Computed values

PBEsol+D3 run on B2 AgMg (No. 221), (1 1 0) slab, 9.3 Å film finished: electron work function = 4.04 eV
DFT (PBEsol) run on rhombohedral Bi (No. 166), (11-20) slab, 9.1 Å film finished: electron work function = 4.03 eV; vs observed: Bi (A7, R-3m): work function 4.28 eV (thermionic)
optB88-vdW run on NiPdGeSi, (100) film, about 8 Å thick (on the ordered crystal's own axes) finished: electron work function = 4.56 eV
WC run on hcp Pb (No. 194), (0001) slab, 14.6 Å film finished: electron work function = 3.62 eV; vs observed: Pb (Fm-3m): work function 4.02 eV (mean of literature values)
DFT (PBEsol) run on In6CuAg (No. 12), (1 1 0) slab, 7.8 Å film finished: electron work function = 4.11 eV
DFT (PBE) run on ZrHf5N6 (No. 12), (1 0 0) slab, 9.7 Å film finished: electron work function = 3.53 eV
r2SCAN meta-GGA run on PtSb2 (No. 164), (10-10) slab, 10.4 Å film finished: electron work function = 4.57 eV
DFT-LDA run on NiCoSi4 (No. 129), (1 0 0) slab, 3.8 Å film finished: electron work function = 4.83 eV